1. Mn2TiS6 (P-3m1, trigonal): r2SCAN+rVV10 largest spin moment on one atom 3.134 μB
2. K2MnCl4Br2 (I4/mmm), (101) surface, 11.3 Å film: HISS largest spin moment on one atom 3.473 μB
3. FeRuSrO6 (P312, trigonal): DFT (r2SCAN) largest spin moment on one atom 2.494 μB
4. MnNaCs2H6(11-20) surface (P-3m1, trigonal), 12.4 Å film: hybrid DFT (HSE06) largest spin moment on one atom 1.782 μB
5. MoO2(110) surface (Fm-3m, cubic), 8.7 Å film: DFT (r2SCAN) (remark: doubtful: two programs disagree under PBEsol) largest spin moment on one atom 1.449 μB
6. Mn3Pt12Ga (P4/mmm): r2SCAN+rVV10 largest spin moment on one atom 4.133 μB
7. cubic UO2: r2SCAN+SOC largest spin moment on one atom 1.795 μB, largest orbital moment on one atom, in size 1.400 μB [experiment: ordered moment 1.8 μB (for U, neutron diffraction)]
8. Co2Se3, (0001) film, about 10 Å thick, with Fe for the outermost Co: DFT (PBEsol) (remark: doubtful: a label or description may not fit the structure that was computed) largest spin moment on one atom 1.166 μB
9. VZnO3 (Cmcm, orthorhombic): DFT (LDA) largest spin moment on one atom 1.101 μB
10. MnO2, (001) film, about 10 Å thick, with S for the outermost O: DFT (r2SCAN) largest spin moment on one atom 2.828 μB
11. NaLiCuF6 (P312), (11-20) surface, 7.5 Å film: r2SCAN+D3(BJ)-ATM largest spin moment on one atom 1.230 μB
12. orthorhombic AgCNS (Pnnm, orthorhombic), Se substituting for Ag, 1 in 8: DFT (r2SCAN) (remark: doubtful: the result may have an error that comes from the set-up or the analysis) largest spin moment on one atom 0.168 μB